DFT results

Crystal; Symmetry; System; Functional; Result
LaPdSn; Pnma; r2SCAN structure, axes b < a < c; GGA-PBEsol; ballistic conductance per area (across the (111) plane) 0.399 ×10¹⁵ S/m²
Hf3AlN; Cmcm; geometry optimized at the r²SCAN level, axis convention a < c < b; HSE06 hybrid DFT; "ballistic conductance per area (across the (001) plane) 0.407 ×10¹⁵ S/m²; ballistic conductance per area (across the (100) plane) 0.722 ×10¹⁵ S/m²; ballistic conductance per area (across the (010) plane) 0.210 ×10¹⁵ S/m²; ballistic conductance per area (across the (110) plane) 0.695 ×10¹⁵ S/m²; ballistic conductance per area (across the (101) plane) 0.690 ×10¹⁵ S/m²; ballistic conductance per area (across the (011) plane) 0.352 ×10¹⁵ S/m²"
V2GeC; P63/mmc; r2SCAN structure; HSE06 hybrid DFT; "ballistic conductance per area (across the (0001) plane) 0.548 ×10¹⁵ S/m²; ballistic conductance per area (across the (10-10) plane) 0.473 ×10¹⁵ S/m²; ballistic conductance per area (across the (11-20) plane) 0.468 ×10¹⁵ S/m²; ballistic conductance per area (across the (10-11) plane) 0.476 ×10¹⁵ S/m²"
NaPd3H2; Cmmm; r2SCAN structure, axes c < a < b; HSE06 hybrid DFT; "ballistic conductance per area (across the (001) plane) 0.605 ×10¹⁵ S/m²; ballistic conductance per area (across the (100) plane) 0.360 ×10¹⁵ S/m²; ballistic conductance per area (across the (010) plane) 0.392 ×10¹⁵ S/m²; ballistic conductance per area (across the (110) plane) 0.355 ×10¹⁵ S/m²; ballistic conductance per area (across the (101) plane) 0.564 ×10¹⁵ S/m²; ballistic conductance per area (across the (011) plane) 0.583 ×10¹⁵ S/m²"